Relaxed structures from a DFT study of the reaction N (adatom) + Si (top layer) → N (top layer) + Si (adatom) (incorporation of an adatom) on clean Si(001)-2×1, strained by −3.0% in its plane

They can include metastable forms and reference structures, such as a clean host or a free molecule. Learned potentials proposed many of the starting structures, and made any amorphous part.

A slab (H32NSi112, net moment 1 μB), relaxed in r2SCAN+rVV10 with the first 64 atoms held:
145
Lattice="14.9135 0 0 0 14.9135 0 0 0 22.5" pbc="T T F"
H 1.864 0.753 6
H 5.593 0.753 6
H 9.321 0.753 6
H 13.049 0.753 6
H 1.864 2.975 6
H 5.593 2.975 6
H 9.321 2.975 6
H 13.049 2.975 6
H 1.864 4.482 6
H 5.593 4.482 6
H 9.321 4.482 6
H 13.049 4.482 6
H 1.864 6.704 6
H 5.593 6.704 6
H 9.321 6.704 6
H 13.049 6.704 6
H 1.864 8.21 6
H 5.593 8.21 6
H 9.321 8.21 6
H 13.049 8.21 6
H 1.864 10.432 6
H 5.593 10.432 6
H 9.321 10.432 6
H 13.049 10.432 6
H 1.864 11.938 6
H 5.593 11.938 6
H 9.321 11.938 6
H 13.049 11.938 6
H 1.864 14.16 6
H 5.593 14.16 6
H 9.321 14.16 6
H 13.049 14.16 6
Si 1.864 1.864 6.993
Si 5.593 1.864 6.993
Si 9.321 1.864 6.993
Si 13.049 1.864 6.993
Si 1.864 5.593 6.993
Si 5.593 5.593 6.993
Si 9.321 5.593 6.993
Si 13.049 5.593 6.993
Si 1.864 9.321 6.993
Si 5.593 9.321 6.993
Si 9.321 9.321 6.993
Si 13.049 9.321 6.993
Si 1.864 13.049 6.993
Si 5.593 13.049 6.993
Si 9.321 13.049 6.993
Si 13.049 13.049 6.993
Si 0 1.864 8.38
Si 3.728 1.864 8.38
Si 7.457 1.864 8.38
Si 11.185 1.864 8.38
Si 0 5.593 8.38
Si 3.728 5.593 8.38
Si 7.457 5.593 8.38
Si 11.185 5.593 8.38
Si 0 9.321 8.38
Si 3.728 9.321 8.38
Si 7.457 9.321 8.38
Si 11.185 9.321 8.38
Si 0 13.049 8.38
Si 3.728 13.049 8.38
Si 7.457 13.049 8.38
Si 11.185 13.049 8.38
Si 3.729 7.456 9.75
Si 3.75 0.002 9.771
Si 7.402 0.003 9.779
Si 11.181 0.001 9.779
Si 14.863 0.012 9.755
Si 3.797 3.738 9.779
Si 7.432 3.722 9.768
Si 11.255 3.721 9.77
Si 14.875 3.727 9.785
Si 7.407 7.464 9.767
Si 11.223 7.458 9.753
Si 14.848 7.458 9.775
Si 0.002 11.172 9.754
Si 3.8 11.177 9.777
Si 7.423 11.184 9.761
Si 11.251 11.188 9.757
Si 9.347 3.625 11.049
Si 9.327 7.476 11.048
Si 9.338 11.258 11.031
Si 9.283 0.008 11.115
Si 1.883 3.724 11.064
Si 1.839 7.453 11.066
Si 1.894 11.186 11.07
Si 1.839 14.912 11.066
Si 13.033 0.038 11.208
Si 5.548 7.464 11.207
Si 13.094 11.148 11.209
Si 5.566 0.011 11.253
Si 13.054 3.708 11.293
Si 5.633 3.756 11.272
Si 13.013 7.453 11.261
Si 5.629 11.171 11.272
Si 9.344 5.533 12.3
Si 1.855 1.862 12.432
Si 1.863 5.588 12.428
Si 1.874 9.316 12.429
Si 9.366 9.399 12.356
Si 1.831 13.05 12.436
Si 9.339 1.84 12.524
Si 13.101 13.047 12.539
Si 9.215 13.053 12.465
Si 12.995 1.837 12.745
Si 5.592 1.887 12.684
Si 13.027 5.6 12.707
Si 5.607 5.661 12.694
Si 5.606 9.266 12.692
Si 13.045 9.315 12.702
Si 5.569 13.05 12.674
Si 11.138 13.042 13.747
Si 7.65 5.872 13.88
Si 7.645 9.085 13.879
Si 0.075 1.734 13.982
Si 7.521 1.831 14.016
Si 3.636 1.992 13.978
Si 11.02 5.422 13.959
Si 3.641 5.496 13.984
Si 0.086 5.705 13.987
Si 0.097 9.196 13.981
Si 3.646 9.443 13.993
Si 11.072 9.493 14.015
Si 3.617 12.946 13.963
Si 7.481 13.065 14.015
Si 0.034 13.165 13.981
Si 11.054 1.824 14.12
N 8.29 7.471 14.464
Si 10.046 7.46 14.494
Si 2.723 0.013 14.719
Si 0.984 3.715 14.726
Si 2.722 7.47 14.734
Si 0.965 11.196 14.717
Si 8.431 3.843 14.81
Si 8.043 11.052 15.126
Si 10.273 14.774 15.219
Si 10.382 11.34 15.299
Si 3.192 3.738 15.51
Si 10.639 3.712 15.534
Si 0.523 7.453 15.527
Si 3.174 11.207 15.507
Si 0.513 14.903 15.514
Si 7.907 14.895 15.493
Si 11.723 13.12 16.065

A slab (H32NSi112, net moment 1 μB), relaxed in r2SCAN+rVV10 with the first 64 atoms held:
145
Lattice="14.9135 0 0 0 14.9135 0 0 0 22.5" pbc="T T F"
H 1.864 0.753 6
H 5.593 0.753 6
H 9.321 0.753 6
H 13.049 0.753 6
H 1.864 2.975 6
H 5.593 2.975 6
H 9.321 2.975 6
H 13.049 2.975 6
H 1.864 4.482 6
H 5.593 4.482 6
H 9.321 4.482 6
H 13.049 4.482 6
H 1.864 6.704 6
H 5.593 6.704 6
H 9.321 6.704 6
H 13.049 6.704 6
H 1.864 8.21 6
H 5.593 8.21 6
H 9.321 8.21 6
H 13.049 8.21 6
H 1.864 10.432 6
H 5.593 10.432 6
H 9.321 10.432 6
H 13.049 10.432 6
H 1.864 11.938 6
H 5.593 11.938 6
H 9.321 11.938 6
H 13.049 11.938 6
H 1.864 14.16 6
H 5.593 14.16 6
H 9.321 14.16 6
H 13.049 14.16 6
Si 1.864 1.864 6.993
Si 5.593 1.864 6.993
Si 9.321 1.864 6.993
Si 13.049 1.864 6.993
Si 1.864 5.593 6.993
Si 5.593 5.593 6.993
Si 9.321 5.593 6.993
Si 13.049 5.593 6.993
Si 1.864 9.321 6.993
Si 5.593 9.321 6.993
Si 9.321 9.321 6.993
Si 13.049 9.321 6.993
Si 1.864 13.049 6.993
Si 5.593 13.049 6.993
Si 9.321 13.049 6.993
Si 13.049 13.049 6.993
Si 0 1.864 8.38
Si 3.728 1.864 8.38
Si 7.457 1.864 8.38
Si 11.185 1.864 8.38
Si 0 5.593 8.38
Si 3.728 5.593 8.38
Si 7.457 5.593 8.38
Si 11.185 5.593 8.38
Si 0 9.321 8.38
Si 3.728 9.321 8.38
Si 7.457 9.321 8.38
Si 11.185 9.321 8.38
Si 0 13.049 8.38
Si 3.728 13.049 8.38
Si 7.457 13.049 8.38
Si 11.185 13.049 8.38
Si 7.4 7.447 9.741
Si 7.447 11.198 9.735
Si 7.41 0 9.78
Si 11.204 0.001 9.769
Si 3.791 3.737 9.791
Si 7.405 3.731 9.768
Si 11.26 3.724 9.761
Si 14.9 3.735 9.787
Si 3.706 7.459 9.759
Si 11.197 7.454 9.752
Si 14.836 7.457 9.773
Si 3.79 11.177 9.775
Si 11.264 11.189 9.756
Si 14.891 11.184 9.774
Si 3.765 14.909 9.78
Si 14.873 14.908 9.783
Si 9.335 3.676 11.01
Si 9.289 7.455 11.039
Si 9.348 11.24 11.015
Si 9.309 0.004 11.089
Si 1.895 3.75 11.104
Si 1.811 7.439 11.09
Si 1.884 11.163 11.078
Si 1.867 14.896 11.097
Si 13.024 0.006 11.242
Si 5.557 7.421 11.17
Si 12.994 7.437 11.24
Si 5.657 11.201 11.215
Si 5.585 0.012 11.27
Si 13.07 3.737 11.266
Si 5.617 3.776 11.302
Si 13.069 11.167 11.26
Si 9.337 5.535 12.325
Si 9.327 9.377 12.323
Si 1.881 1.859 12.444
Si 9.332 1.872 12.439
Si 9.341 13.048 12.436
Si 1.881 5.608 12.495
Si 1.774 9.312 12.455
Si 5.679 9.28 12.544
Si 1.911 13.007 12.468
Si 5.609 1.89 12.702
Si 13.054 1.862 12.687
Si 13 5.601 12.708
Si 5.554 5.679 12.745
Si 12.956 9.285 12.678
Si 5.638 13.035 12.684
Si 13.036 13.051 12.663
Si 3.711 9.319 13.751
Si 7.613 5.893 13.883
Si 7.602 9.034 13.89
Si 0.101 1.735 13.982
Si 7.574 1.859 13.99
Si 3.656 2.018 14.003
Si 11.102 2.002 13.986
Si 10.99 5.53 13.966
Si 0.056 5.696 13.987
Si 14.882 9.1 13.992
Si 10.976 9.386 13.962
Si 3.712 12.946 14.026
Si 11.102 12.919 13.989
Si 7.588 13.068 13.986
Si 0.079 13.153 13.955
Si 3.596 5.652 14.096
N 8.2 7.464 14.487
Si 10.221 0.005 14.717
Si 0.983 3.728 14.738
Si 0.789 11.105 14.682
Si 2.771 0.023 14.757
Si 8.462 3.899 14.809
Si 8.455 11.021 14.802
Si 9.975 7.459 14.862
Si 2.805 7.591 15.223
Si 3.061 11.051 15.286
Si 8.019 0.005 15.463
Si 3.182 3.779 15.51
Si 10.677 3.772 15.512
Si 10.674 11.143 15.51
Si 0.557 14.888 15.5
Si 0.437 7.419 15.553
Si 4.301 9.182 16.063
